Computed values

DFT-r2SCAN run on Li₇NbO₆ (R3, no. 146) finished: Pugh's ratio B/G = 1.63, longitudinal sound velocity v_L = 7.75 km s⁻¹, S-wave velocity V_S = 4.50 km s⁻¹, mean sound velocity v_m = 5.00 km s⁻¹, Θ_D = 711 K, minimum phonon thermal conductivity = 2.1 W/m-K
DFT-r2SCAN run on NbCoNiRu (Pmmm, no. 47) (remark: metallic, and in good metals electrons carry most of the heat) finished: Pugh's ratio B/G = 2.03, longitudinal sound velocity v_L = 6.14 km s⁻¹, S-wave velocity V_S = 3.35 km s⁻¹, mean sound velocity v_m = 3.74 km s⁻¹, Θ_D = 473 K, minimum phonon thermal conductivity = 1.3 W/m-K
r2SCAN+rVV10 run on orthorhombic SiP₂ (Pnma, no. 62) finished: Pugh's ratio B/G = 1.31, longitudinal sound velocity v_L = 5.19 km s⁻¹, S-wave velocity V_S = 3.19 km s⁻¹, mean sound velocity v_m = 3.52 km s⁻¹, Θ_D = 383 K, minimum phonon thermal conductivity = 0.86 W/m-K
DFT-r2SCAN run on V5CrGa2 (P-4m2) (remark: metallic, and in good metals electrons carry most of the heat) finished: Pugh's ratio B/G = 1.55, longitudinal sound velocity v_L = 5.98 km s⁻¹, S-wave velocity V_S = 3.53 km s⁻¹, mean sound velocity v_m = 3.91 km s⁻¹, Θ_D = 484 K, minimum phonon thermal conductivity = 1.3 W/m-K
r2SCAN+rVV10 run on C22H24Cd2N10O12S2 (P-1) finished: Pugh's ratio B/G = 2.57, longitudinal sound velocity v_L = 3.16 km s⁻¹, S-wave velocity V_S = 1.60 km s⁻¹, mean sound velocity v_m = 1.79 km s⁻¹, Θ_D = 244 K, minimum phonon thermal conductivity = 0.74 W/m-K
DFT-r2SCAN run on Ba₂MgAu₄Si₃ (P4̄m2, no. 115) (remark: metallic, and in good metals electrons carry most of the heat) finished: Pugh's ratio B/G = 2.28, longitudinal sound velocity v_L = 3.73 km s⁻¹, S-wave velocity V_S = 1.96 km s⁻¹, mean sound velocity v_m = 2.19 km s⁻¹, Θ_D = 233 K, minimum phonon thermal conductivity = 0.54 W/m-K
DFT-r2SCAN run on La₂Rh₂Al (Immm, no. 71) (remark: metallic, and in good metals electrons carry most of the heat) finished: Pugh's ratio B/G = 4.73, longitudinal sound velocity v_L = 3.90 km s⁻¹, S-wave velocity V_S = 1.58 km s⁻¹, mean sound velocity v_m = 1.79 km s⁻¹, Θ_D = 189 K, minimum phonon thermal conductivity = 0.50 W/m-K
DFT-r2SCAN run on CaAg₄P₂ (Cmmm, no. 65) (remark: metallic, and in good metals electrons carry most of the heat) finished: Pugh's ratio B/G = 3.02, longitudinal sound velocity v_L = 4.25 km s⁻¹, S-wave velocity V_S = 2.04 km s⁻¹, mean sound velocity v_m = 2.29 km s⁻¹, Θ_D = 259 K, minimum phonon thermal conductivity = 0.67 W/m-K
DFT-r2SCAN run on BaSr2Ca2F10 (I4/mmm) finished: Pugh's ratio B/G = 2.25, longitudinal sound velocity v_L = 5.43 km s⁻¹, S-wave velocity V_S = 2.87 km s⁻¹, mean sound velocity v_m = 3.21 km s⁻¹, Θ_D = 381 K, minimum phonon thermal conductivity = 0.99 W/m-K
r2SCAN+rVV10 run on Sr₆NiIr (C2/m, no. 12) (remark: metallic, and in good metals electrons carry most of the heat) finished: Pugh's ratio B/G = 1.55, longitudinal sound velocity v_L = 2.89 km s⁻¹, S-wave velocity V_S = 1.70 km s⁻¹, mean sound velocity v_m = 1.89 km s⁻¹, Θ_D = 163 K, minimum phonon thermal conductivity = 0.30 W/m-K
DFT-r2SCAN run on RbY₃F₁₀ (Fm3̄m, no. 225) finished: Pugh's ratio B/G = 2.05, longitudinal sound velocity v_L = 5.84 km s⁻¹, S-wave velocity V_S = 3.17 km s⁻¹, mean sound velocity v_m = 3.54 km s⁻¹, Θ_D = 438 K, minimum phonon thermal conductivity = 1.2 W/m-K
r2SCAN+U run on Ni₆PdO₈ (Fm3̄m, no. 225) finished: Pugh's ratio B/G = 2.00, longitudinal sound velocity v_L = 6.74 km s⁻¹, S-wave velocity V_S = 3.69 km s⁻¹, mean sound velocity v_m = 4.12 km s⁻¹, Θ_D = 572 K, minimum phonon thermal conductivity = 1.7 W/m-K
DFT-r2SCAN run on Ba₂TaO₃N (Immm, no. 71) finished: Pugh's ratio B/G = 1.93, longitudinal sound velocity v_L = 5.25 km s⁻¹, S-wave velocity V_S = 2.91 km s⁻¹, mean sound velocity v_m = 3.24 km s⁻¹, Θ_D = 381 K, minimum phonon thermal conductivity = 0.96 W/m-K
DFT-r2SCAN run on NaCd₄As₃ (R3̄m, no. 166) finished: Pugh's ratio B/G = 1.93, longitudinal sound velocity v_L = 3.41 km s⁻¹, S-wave velocity V_S = 1.89 km s⁻¹, mean sound velocity v_m = 2.10 km s⁻¹, Θ_D = 215 K, minimum phonon thermal conductivity = 0.47 W/m-K
DFT-r2SCAN run on PdPtZn₆ (P4/mmm, no. 123) (remark: metallic, and in good metals electrons carry most of the heat) finished: Pugh's ratio B/G = 3.28, longitudinal sound velocity v_L = 4.36 km s⁻¹, S-wave velocity V_S = 2.03 km s⁻¹, mean sound velocity v_m = 2.29 km s⁻¹, Θ_D = 283 K, minimum phonon thermal conductivity = 0.81 W/m-K
r2SCAN+U run on Ba₂FeScO₆ (Fm3̄m, no. 225) finished: Pugh's ratio B/G = 1.53, longitudinal sound velocity v_L = 6.79 km s⁻¹, S-wave velocity V_S = 4.01 km s⁻¹, mean sound velocity v_m = 4.44 km s⁻¹, Θ_D = 564 K, minimum phonon thermal conductivity = 1.5 W/m-K
r2SCAN+rVV10 run on AgHg₂InSe₄ (I4̄2m, no. 121) finished: Pugh's ratio B/G = 4.24, longitudinal sound velocity v_L = 3.12 km s⁻¹, S-wave velocity V_S = 1.32 km s⁻¹, mean sound velocity v_m = 1.50 km s⁻¹, Θ_D = 146 K, minimum phonon thermal conductivity = 0.35 W/m-K
DFT-r2SCAN run on TbCu4Au (F-43m) (remark: metallic, and in good metals electrons carry most of the heat) finished: Pugh's ratio B/G = 3.04, longitudinal sound velocity v_L = 4.08 km s⁻¹, S-wave velocity V_S = 1.95 km s⁻¹, mean sound velocity v_m = 2.20 km s⁻¹, Θ_D = 267 K, minimum phonon thermal conductivity = 0.74 W/m-K
r2SCAN+rVV10 run on AsTe (P-1) finished: Pugh's ratio B/G = 1.88, longitudinal sound velocity v_L = 2.40 km s⁻¹, S-wave velocity V_S = 1.34 km s⁻¹, mean sound velocity v_m = 1.49 km s⁻¹, Θ_D = 141 K, minimum phonon thermal conductivity = 0.28 W/m-K
r2SCAN+rVV10 run on BaAl₂Cl₈ (P2/c, no. 13) finished: Pugh's ratio B/G = 2.90, longitudinal sound velocity v_L = 2.64 km s⁻¹, S-wave velocity V_S = 1.28 km s⁻¹, mean sound velocity v_m = 1.44 km s⁻¹, Θ_D = 139 K, minimum phonon thermal conductivity = 0.30 W/m-K
DFT-r2SCAN run on Ag₄AuGa (Amm2, no. 38) (remark: metallic, and in good metals electrons carry most of the heat) finished: Pugh's ratio B/G = 4.22, longitudinal sound velocity v_L = 3.53 km s⁻¹, S-wave velocity V_S = 1.50 km s⁻¹, mean sound velocity v_m = 1.69 km s⁻¹, Θ_D = 196 K, minimum phonon thermal conductivity = 0.55 W/m-K
r2SCAN+rVV10 run on β-Pb₃(PO₄)₂ (R3̄m, no. 166) finished: Pugh's ratio B/G = 5.80, longitudinal sound velocity v_L = 3.63 km s⁻¹, S-wave velocity V_S = 1.36 km s⁻¹, mean sound velocity v_m = 1.54 km s⁻¹, Θ_D = 194 K, minimum phonon thermal conductivity = 0.63 W/m-K
DFT-r2SCAN run on SrRhPtGa2 (P4/nmm) (remark: metallic, and in good metals electrons carry most of the heat) finished: Pugh's ratio B/G = 3.08, longitudinal sound velocity v_L = 4.11 km s⁻¹, S-wave velocity V_S = 1.96 km s⁻¹, mean sound velocity v_m = 2.20 km s⁻¹, Θ_D = 244 K, minimum phonon thermal conductivity = 0.62 W/m-K
DFT-r2SCAN run on Tl₂Cr₂O₇ (P1̄, no. 2) finished: Pugh's ratio B/G = 2.82, longitudinal sound velocity v_L = 2.43 km s⁻¹, S-wave velocity V_S = 1.19 km s⁻¹, mean sound velocity v_m = 1.34 km s⁻¹, Θ_D = 155 K, minimum phonon thermal conductivity = 0.41 W/m-K